First-principles data

r²SCAN+rVV10 with HSE06 band edges run on LiH(100) on Cu2CdSnTe4(001) finished: valence offset (film less substrate) = -1.40 eV, conduction offset (film less substrate) = 2.05 eV
r²SCAN+rVV10 with HSE06 band edges run on Fdd2 PtF4(100) on Fm-3m SrTe(100) finished: valence offset (film less substrate) = -1.97 eV, conduction offset (film less substrate) = -0.869 eV
r²SCAN+rVV10 with HSE06 band edges run on ZrSe3(001) on BaSiO3(001) finished: valence offset (film less substrate) = 1.10 eV, conduction offset (film less substrate) = -4.41 eV
r²SCAN+rVV10 with HSE06 band edges run on Rb2PtCl6(110) on Si(110), fit 2 finished: valence offset (film less substrate) = -1.59 eV, conduction offset (film less substrate) = 0.313 eV
r²SCAN+rVV10 with HSE06 band edges run on CaO(100) on Ca3PN(110), fit 2 finished: valence offset (film less substrate) = -3.54 eV, conduction offset (film less substrate) = 0.154 eV
r²SCAN+rVV10 with HSE06 band edges run on TiS2(0001) on CaSe(100) finished: valence offset (film less substrate) = -0.255 eV, conduction offset (film less substrate) = -2.49 eV
r²SCAN+rVV10 with HSE06 band edges run on RuTe2(100) on HgCdTe2(001) [zincblende (100)] finished: valence offset (film less substrate) = -0.428 eV, conduction offset (film less substrate) = -0.160 eV
r²SCAN+rVV10 with HSE06 band edges run on ZnAl2O4(111) on MgAl2C2(0001) finished: valence offset (film less substrate) = -3.11 eV, conduction offset (film less substrate) = 0.399 eV
r²SCAN+rVV10 with HSE06 band edges run on P-4m2 AlInP2(100) [zincblende (110)] on R-3c AlF3(10-14) finished: valence offset (film less substrate) = 6.63 eV, conduction offset (film less substrate) = -1.93 eV
r²SCAN+rVV10 with HSE06 band edges run on IrAs3(100) on SrTiO3(100) finished: valence offset (film less substrate) = 3.15 eV, conduction offset (film less substrate) = 0.542 eV
r²SCAN+rVV10 with HSE06 band edges run on PbBrF(001) on Cu2O(110) finished: valence offset (film less substrate) = -2.84 eV, conduction offset (film less substrate) = -1.53 eV
r²SCAN+rVV10 with HSE06 band edges run on SrH2(100) on CaH2(001) finished: valence offset (film less substrate) = 0.408 eV, conduction offset (film less substrate) = 0.489 eV